Relaxed structures from a DFT study of cyclo[C(CHC)CCHCHCH] adsorbed on Al-terminated Ni2Al3(10-11)

They can include metastable forms and reference structures, such as a clean host or a free molecule. Learned potentials proposed many of the starting structures, and made any amorphous part.

A slab (Al60C7H4Ni30), relaxed in rev-vdW-DF2 with the first 50 atoms held:
101
Lattice="11.7163 0 0 -5.5533 10.3166 0 0 0 27.5" pbc="T T F"
Al 5.361 1.13 6
Al 1.908 3.193 6
Al -1.546 5.256 6
Al 6.716 7.32 6
Al 3.262 9.383 6
Al 2.685 0.572 6.108
Al 8.154 1.882 6.054
Al -0.769 2.635 6.108
Al 4.7 3.946 6.054
Al 7.493 4.698 6.108
Al 1.246 6.009 6.054
Al 4.039 6.762 6.108
Al -2.208 8.072 6.054
Al 0.585 8.825 6.108
Al 6.055 10.136 6.054
Ni 9.837 0.777 7.418
Ni 6.383 2.841 7.418
Ni 2.929 4.904 7.418
Ni -0.524 6.967 7.418
Ni -3.978 9.031 7.418
Ni 7.162 0.221 7.528
Ni 3.708 2.284 7.528
Ni 0.254 4.348 7.528
Ni -3.2 6.411 7.528
Ni 5.063 8.474 7.528
Al 2.598 0.427 8.839
Al -0.856 2.49 8.839
Al 7.407 4.553 8.839
Al 3.953 6.617 8.839
Al 0.499 8.68 8.839
Al 5.391 1.179 8.892
Al 8.184 1.932 8.946
Al 1.937 3.243 8.892
Al 4.73 3.995 8.946
Al -1.517 5.306 8.892
Al 1.276 6.059 8.946
Al 6.746 7.369 8.892
Al -2.178 8.122 8.946
Al 3.292 9.433 8.892
Al 6.085 10.185 8.946
Ni 7.074 0.074 10.257
Ni 3.62 2.138 10.257
Ni 0.166 4.201 10.257
Ni -3.287 6.264 10.257
Ni 4.975 8.328 10.257
Ni 0.945 1.582 10.366
Ni 9.207 3.645 10.366
Ni 5.753 5.708 10.366
Ni 2.299 7.771 10.366
Ni -1.155 9.835 10.366
Al 8.125 1.794 11.643
Al 4.649 3.845 11.647
Al 1.18 5.944 11.634
Al -0.851 2.506 11.7
Al 1.95 3.304 11.726
Al 7.429 4.567 11.702
Al 3.969 6.657 11.712
Al 6.785 7.414 11.733
Al -2.261 7.997 11.656
Al 0.5 8.707 11.718
Al 5.996 10.034 11.703
Al 2.635 0.47 11.757
Al 5.435 1.214 11.756
Al -1.495 5.349 11.776
Al 3.308 9.475 11.8
Ni 5.644 5.514 13.136
Ni 0.861 1.411 13.156
Ni 9.085 3.474 13.215
Ni 2.966 4.977 13.236
Ni 2.189 7.593 13.191
Ni -3.934 9.115 13.197
Ni 9.904 0.874 13.271
Ni 6.454 2.913 13.251
Ni -0.494 7.072 13.283
Ni -1.268 9.658 13.253
Al 5.288 1.156 14.439
Al 7.988 1.544 14.408
Al -0.696 2.739 14.43
Al 1.985 3.115 14.389
Al 1.053 5.693 14.393
Al 4.023 6.723 14.449
Al 6.654 7.359 14.403
Al 4.588 3.731 14.452
Al 7.487 4.794 14.463
Al -1.6 5.271 14.484
Al -2.409 7.843 14.479
Al 0.678 8.925 14.475
Al 3.388 9.306 14.528
Al 2.601 0.432 14.698
Al 5.946 10.083 14.684
C 4.998 8.209 15.398
C -4.747 10.131 16.361
C 5.874 7.91 16.51
C 2.102 0.36 16.762
C 6.916 8.812 16.9
H 2.254 1.423 16.984
H 5.764 6.976 17.08
C -2.775 9.653 17.548
C -3.586 8.537 17.628
H -1.804 9.775 18.028
H -3.347 7.605 18.142

A slab (Al60C7H4Ni30), relaxed in rev-vdW-DF2 with the first 50 atoms held:
101
Lattice="11.7163 0 0 -5.5533 10.3166 0 0 0 27.5" pbc="T T F"
Al 5.361 1.13 6
Al 1.908 3.193 6
Al -1.546 5.256 6
Al 6.716 7.32 6
Al 3.262 9.383 6
Al 2.685 0.572 6.108
Al 8.154 1.882 6.054
Al -0.769 2.635 6.108
Al 4.7 3.946 6.054
Al 7.493 4.698 6.108
Al 1.246 6.009 6.054
Al 4.039 6.762 6.108
Al -2.208 8.072 6.054
Al 0.585 8.825 6.108
Al 6.055 10.136 6.054
Ni 9.837 0.777 7.418
Ni 6.383 2.841 7.418
Ni 2.929 4.904 7.418
Ni -0.524 6.967 7.418
Ni -3.978 9.031 7.418
Ni 7.162 0.221 7.528
Ni 3.708 2.284 7.528
Ni 0.254 4.348 7.528
Ni -3.2 6.411 7.528
Ni 5.063 8.474 7.528
Al 2.598 0.427 8.839
Al -0.856 2.49 8.839
Al 7.407 4.553 8.839
Al 3.953 6.617 8.839
Al 0.499 8.68 8.839
Al 5.391 1.179 8.892
Al 8.184 1.932 8.946
Al 1.937 3.243 8.892
Al 4.73 3.995 8.946
Al -1.517 5.306 8.892
Al 1.276 6.059 8.946
Al 6.746 7.369 8.892
Al -2.178 8.122 8.946
Al 3.292 9.433 8.892
Al 6.085 10.185 8.946
Ni 7.074 0.074 10.257
Ni 3.62 2.138 10.257
Ni 0.166 4.201 10.257
Ni -3.287 6.264 10.257
Ni 4.975 8.328 10.257
Ni 0.945 1.582 10.366
Ni 9.207 3.645 10.366
Ni 5.753 5.708 10.366
Ni 2.299 7.771 10.366
Ni -1.155 9.835 10.366
Al 8.105 1.808 11.644
Al 4.65 3.838 11.635
Al 1.2 5.915 11.617
Al -2.263 7.997 11.639
Al 2.609 0.448 11.722
Al -0.852 2.513 11.716
Al 7.438 4.591 11.744
Al -1.476 5.349 11.74
Al 3.964 6.631 11.69
Al 0.508 8.712 11.688
Al 6.012 10.037 11.677
Al 5.416 1.21 11.765
Al 1.954 3.269 11.763
Al 6.777 7.399 11.815
Al 3.32 9.482 11.767
Ni 5.637 5.493 13.134
Ni 2.179 7.577 13.129
Ni 0.829 1.412 13.216
Ni 9.062 3.48 13.232
Ni 2.957 4.952 13.242
Ni -0.461 7.07 13.195
Ni -1.242 9.656 13.191
Ni 9.904 0.865 13.255
Ni 6.429 2.898 13.263
Ni -3.924 9.118 13.29
Al 8.02 1.587 14.433
Al -1.635 5.311 14.408
Al 1.048 5.734 14.383
Al 4.005 6.7 14.423
Al -2.326 7.841 14.43
Al 3.31 9.329 14.447
Al 2.722 0.608 14.492
Al 5.355 1.104 14.469
Al -0.759 2.736 14.48
Al 1.897 3.165 14.485
Al 4.553 3.7 14.454
Al 0.663 8.866 14.451
Al 5.922 9.938 14.541
Al 7.382 4.646 14.628
Al 6.671 7.393 14.586
C 4.866 8.333 15.365
C 6.743 6.285 16.236
C 4.53 7.408 16.443
C 7.317 5.033 16.71
C 5.414 6.334 16.786
H 8.39 4.898 16.89
H 3.615 7.538 17.038
C 6.315 4.369 17.525
C 5.175 5.148 17.568
H 6.465 3.425 18.05
H 4.258 4.918 18.111

A slab (Al60C7H4Ni30), relaxed in rev-vdW-DF2 with the first 50 atoms held:
101
Lattice="11.7163 0 0 -5.5533 10.3166 0 0 0 27.5" pbc="T T F"
Al 5.361 1.13 6
Al 1.908 3.193 6
Al -1.546 5.256 6
Al 6.716 7.32 6
Al 3.262 9.383 6
Al 2.685 0.572 6.108
Al 8.154 1.882 6.054
Al -0.769 2.635 6.108
Al 4.7 3.946 6.054
Al 7.493 4.698 6.108
Al 1.246 6.009 6.054
Al 4.039 6.762 6.108
Al -2.208 8.072 6.054
Al 0.585 8.825 6.108
Al 6.055 10.136 6.054
Ni 9.837 0.777 7.418
Ni 6.383 2.841 7.418
Ni 2.929 4.904 7.418
Ni -0.524 6.967 7.418
Ni -3.978 9.031 7.418
Ni 7.162 0.221 7.528
Ni 3.708 2.284 7.528
Ni 0.254 4.348 7.528
Ni -3.2 6.411 7.528
Ni 5.063 8.474 7.528
Al 2.598 0.427 8.839
Al -0.856 2.49 8.839
Al 7.407 4.553 8.839
Al 3.953 6.617 8.839
Al 0.499 8.68 8.839
Al 5.391 1.179 8.892
Al 8.184 1.932 8.946
Al 1.937 3.243 8.892
Al 4.73 3.995 8.946
Al -1.517 5.306 8.892
Al 1.276 6.059 8.946
Al 6.746 7.369 8.892
Al -2.178 8.122 8.946
Al 3.292 9.433 8.892
Al 6.085 10.185 8.946
Ni 7.074 0.074 10.257
Ni 3.62 2.138 10.257
Ni 0.166 4.201 10.257
Ni -3.287 6.264 10.257
Ni 4.975 8.328 10.257
Ni 0.945 1.582 10.366
Ni 9.207 3.645 10.366
Ni 5.753 5.708 10.366
Ni 2.299 7.771 10.366
Ni -1.155 9.835 10.366
Al 1.217 5.921 11.643
Al -2.259 7.972 11.647
Al 5.989 10.071 11.634
Al 2.614 0.467 11.712
Al 5.431 1.225 11.732
Al 8.101 1.807 11.656
Al -0.854 2.518 11.718
Al 4.641 3.844 11.704
Al 3.958 6.633 11.7
Al 6.758 7.43 11.727
Al 0.522 8.694 11.702
Al 1.954 3.285 11.8
Al 7.443 4.596 11.756
Al -1.472 5.341 11.756
Al 3.314 9.475 11.776
Ni -1.264 9.64 13.136
Ni 0.835 1.404 13.191
Ni 6.429 2.925 13.197
Ni 5.669 5.538 13.156
Ni 2.178 7.6 13.215
Ni -3.942 9.104 13.235
Ni 9.868 0.883 13.283
Ni 9.094 3.468 13.252
Ni 2.998 5 13.272
Ni -0.453 7.04 13.25
Al 2.669 0.533 14.449
Al 5.301 1.168 14.402
Al -1.617 5.282 14.438
Al 1.081 5.67 14.407
Al 4.112 6.866 14.43
Al 6.792 7.242 14.389
Al 5.862 9.821 14.394
Al 7.954 1.655 14.482
Al -0.676 2.735 14.475
Al 2.036 3.115 14.528
Al -2.321 7.856 14.451
Al 0.579 8.92 14.463
Al 3.208 9.398 14.484
Al 4.593 3.894 14.687
Al 7.411 4.56 14.695
C 3.644 2.019 15.397
C 5.621 3.936 16.361
C 4.523 1.716 16.507
C 6.92 4.478 16.759
C 5.569 2.615 16.895
H 7.075 5.538 16.989
H 4.411 0.781 17.076
C 7.598 3.449 17.536
C 6.787 2.333 17.614
H 8.573 3.566 18.012
H 7.026 1.399 18.123

A slab (Al60C7H4Ni30), relaxed in rev-vdW-DF2 with the first 50 atoms held:
101
Lattice="11.7163 0 0 -5.5533 10.3166 0 0 0 27.5" pbc="T T F"
Al 5.361 1.13 6
Al 1.908 3.193 6
Al -1.546 5.256 6
Al 6.716 7.32 6
Al 3.262 9.383 6
Al 2.685 0.572 6.108
Al 8.154 1.882 6.054
Al -0.769 2.635 6.108
Al 4.7 3.946 6.054
Al 7.493 4.698 6.108
Al 1.246 6.009 6.054
Al 4.039 6.762 6.108
Al -2.208 8.072 6.054
Al 0.585 8.825 6.108
Al 6.055 10.136 6.054
Ni 9.837 0.777 7.418
Ni 6.383 2.841 7.418
Ni 2.929 4.904 7.418
Ni -0.524 6.967 7.418
Ni -3.978 9.031 7.418
Ni 7.162 0.221 7.528
Ni 3.708 2.284 7.528
Ni 0.254 4.348 7.528
Ni -3.2 6.411 7.528
Ni 5.063 8.474 7.528
Al 2.598 0.427 8.839
Al -0.856 2.49 8.839
Al 7.407 4.553 8.839
Al 3.953 6.617 8.839
Al 0.499 8.68 8.839
Al 5.391 1.179 8.892
Al 8.184 1.932 8.946
Al 1.937 3.243 8.892
Al 4.73 3.995 8.946
Al -1.517 5.306 8.892
Al 1.276 6.059 8.946
Al 6.746 7.369 8.892
Al -2.178 8.122 8.946
Al 3.292 9.433 8.892
Al 6.085 10.185 8.946
Ni 7.074 0.074 10.257
Ni 3.62 2.138 10.257
Ni 0.166 4.201 10.257
Ni -3.287 6.264 10.257
Ni 4.975 8.328 10.257
Ni 0.945 1.582 10.366
Ni 9.207 3.645 10.366
Ni 5.753 5.708 10.366
Ni 2.299 7.771 10.366
Ni -1.155 9.835 10.366
Al 8.098 1.799 11.643
Al 4.643 3.872 11.648
Al -2.246 7.987 11.647
Al 6.008 10.047 11.643
Al 2.614 0.437 11.709
Al -0.827 2.538 11.735
Al 7.408 4.572 11.708
Al 1.183 5.902 11.703
Al 3.975 6.634 11.708
Al 0.504 8.709 11.709
Al 3.32 9.479 11.743
Al 5.409 1.223 11.773
Al 1.974 3.281 11.765
Al -1.501 5.357 11.763
Al 6.775 7.406 11.773
Ni 2.204 7.613 13.14
Ni 0.831 1.403 13.17
Ni 9.104 3.46 13.169
Ni 2.967 5.014 13.236
Ni 5.662 5.516 13.229
Ni -0.446 7.052 13.234
Ni -1.28 9.663 13.23
Ni 9.876 0.842 13.265
Ni 6.407 2.94 13.284
Ni -3.902 9.098 13.284
Al 7.991 1.641 14.431
Al 1.768 3.289 14.449
Al 4.46 3.675 14.422
Al -1.396 5.179 14.446
Al -2.331 7.733 14.422
Al 3.244 9.358 14.43
Al 5.917 9.875 14.43
Al 2.698 0.709 14.466
Al 5.353 1.111 14.477
Al -0.802 2.581 14.512
Al 7.607 4.774 14.466
Al 4.053 6.792 14.486
Al 6.706 7.302 14.477
Al 0.603 8.845 14.491
Al 1.225 5.973 14.714
C 0.119 4.124 15.444
C 1.489 6.445 16.592
C 0.227 4.329 16.888
H 2.578 8.279 17.211
C 0.867 5.417 17.442
C 2.032 7.371 17.48
H -0.218 3.59 17.571
C 1.068 5.779 18.826
C 1.774 6.963 18.841
H 0.722 5.213 19.689
H 2.09 7.509 19.729

A slab (Al60C7H4Ni30), relaxed in rev-vdW-DF2 with the first 50 atoms held:
101
Lattice="11.7163 0 0 -5.5533 10.3166 0 0 0 27.5" pbc="T T F"
Al 5.361 1.13 6
Al 1.908 3.193 6
Al -1.546 5.256 6
Al 6.716 7.32 6
Al 3.262 9.383 6
Al 2.685 0.572 6.108
Al 8.154 1.882 6.054
Al -0.769 2.635 6.108
Al 4.7 3.946 6.054
Al 7.493 4.698 6.108
Al 1.246 6.009 6.054
Al 4.039 6.762 6.108
Al -2.208 8.072 6.054
Al 0.585 8.825 6.108
Al 6.055 10.136 6.054
Ni 9.837 0.777 7.418
Ni 6.383 2.841 7.418
Ni 2.929 4.904 7.418
Ni -0.524 6.967 7.418
Ni -3.978 9.031 7.418
Ni 7.162 0.221 7.528
Ni 3.708 2.284 7.528
Ni 0.254 4.348 7.528
Ni -3.2 6.411 7.528
Ni 5.063 8.474 7.528
Al 2.598 0.427 8.839
Al -0.856 2.49 8.839
Al 7.407 4.553 8.839
Al 3.953 6.617 8.839
Al 0.499 8.68 8.839
Al 5.391 1.179 8.892
Al 8.184 1.932 8.946
Al 1.937 3.243 8.892
Al 4.73 3.995 8.946
Al -1.517 5.306 8.892
Al 1.276 6.059 8.946
Al 6.746 7.369 8.892
Al -2.178 8.122 8.946
Al 3.292 9.433 8.892
Al 6.085 10.185 8.946
Ni 7.074 0.074 10.257
Ni 3.62 2.138 10.257
Ni 0.166 4.201 10.257
Ni -3.287 6.264 10.257
Ni 4.975 8.328 10.257
Ni 0.945 1.582 10.366
Ni 9.207 3.645 10.366
Ni 5.753 5.708 10.366
Ni 2.299 7.771 10.366
Ni -1.155 9.835 10.366
Al 8.089 1.8 11.637
Al 4.647 3.876 11.647
Al 2.607 0.429 11.717
Al 7.429 4.601 11.747
Al -1.481 5.396 11.675
Al 1.211 5.906 11.671
Al 6.802 7.436 11.698
Al -2.236 7.987 11.672
Al 0.513 8.715 11.683
Al 6 10.052 11.663
Al 5.402 1.214 11.784
Al -0.83 2.559 11.761
Al 1.98 3.279 11.759
Al 4 6.663 11.751
Al 3.313 9.479 11.753
Ni -0.421 7.071 13.132
Ni 0.833 1.425 13.161
Ni 9.045 3.436 13.179
Ni 2.95 5.021 13.25
Ni 5.682 5.507 13.231
Ni 2.206 7.598 13.172
Ni -1.283 9.655 13.247
Ni 9.887 0.836 13.268
Ni 6.387 2.921 13.29
Ni -3.859 9.061 13.336
Al -1.383 5.123 14.245
Al 6.554 7.396 14.319
Al 7.973 1.582 14.421
Al 1.758 3.292 14.434
Al 4.456 3.683 14.423
Al 0.636 8.888 14.436
Al 3.345 9.299 14.45
Al 2.688 0.702 14.483
Al 5.323 1.116 14.5
Al 5.995 9.979 14.479
Al -0.846 2.578 14.595
Al 7.521 4.649 14.595
Al 4.013 6.703 14.559
Al -2.2 7.745 14.564
Al 1.113 5.996 14.692
C 0.169 4.144 15.302
C -2.305 6.206 15.905
C 0.146 5.242 16.361
C 8.096 5.677 16.404
H 7.248 6.37 16.538
C -1.302 5.514 16.681
H 0.742 5.048 17.266
C 8.388 4.799 17.512
C -1.962 4.696 17.658
H 7.635 4.305 18.128
H -1.434 4.049 18.359
